First-principles data

Compound	Space group	Case	Method	Remark	Net spin moment of the cell [μB]	Largest spin moment on one atom [μB]
CdP2	Pna21	Ti substituting for Cd, 1 in 8	PBEsol	-	2	1.198
tetragonal Li₂K₂SeTe	P4mm, No. 99	P on the Te site, substituted fraction x = 1/4	r2SCAN	-	1	0.498
monoclinic chromium selenide (Cr₇Se₈)	C2/m, No. 12	neutral Se vacancy (site 2 of 3), 30-site supercell	HSE06	-	8.411	4.021
CdHgTe2	P3m1	Tl substituting for Hg, 1 in 9	r2SCAN	doubtful	0.500	0.086
zinc-blende ZnS	F-43m	Ni substituting for Zn, 1 in 16	PBEsol	-	2	1.166
rhombohedral nickel oxide (NiO)	R3̄m, No. 166	Ca on the Ni site, substituted fraction x = 1/14	r2SCAN	-	2	1.569
monoclinic K₄H₄Se₂Mo₅O₂₃	C2, No. 5	F on the O site (site 1 of 24), substituted fraction x = 1/46	LDA	-	1	0.652
orthorhombic Ga₂In₂P₃As	Amm2, No. 38	Ti on the In site, substituted fraction x = 1/8	PBEsol	-	1	0.663